Calculated properties

We ran PBE0-D3(BJ)//ωB97X-D3(BJ) on the gas-phase dissociative ionization e⁻ + SiF(OH)2 → Si(OH)2⁺ + F + 2 e⁻ (remark: not checked against measurements) and found that its thermochemical onset at 0 K is 13.51 eV.